Calculated properties

According to HISS, N substituting for O, with F added, near the a-HfO<sub>2</sub>/a-In<sub>2</sub>O<sub>3</sub> interface (within non-crystalline In<sub>2</sub>O<sub>3</sub>, 2.3 Å from interface no. 1) (remark: one site in one model; a metastable level in HSE06; includes a wider rearrangement of the stack; an unsure charge correction; its depth differs with its charge; the same calculation in HSE06 missed its lab check) has a (+6/+5) charge transition level above the VBM of amorphous In<sub>2</sub>O<sub>3</sub> of 1.88 eV.